1. unsupported 12-cation-layer (011) slab cleaved from ferroelectric o-ZrO2 (Pca21), polar axis [001], no adsorbates, faces labeled by the initial (as-cut) polarization direction: r2SCAN on r2SCAN+rVV10 geometries (remark: not checked against measurements) energy of the parent bulk crystal relative to the bulk monoclinic (P21/c) phase 50.0 meV per cation
2. free-standing HfO2 slab (parent phase: tetragonal P42/nmc, orientation: (101), cation layers: 5), planes indexed using lattice constants 3.6, 3.6, 5.2 Å, after adsorption of 3 HCl on each face of the 45 Å² cell: LDA on r2SCAN+rVV10 geometries (remark: not checked against measurements) energy of the parent bulk crystal relative to the bulk monoclinic (P21/c) phase 114.6 meV per cation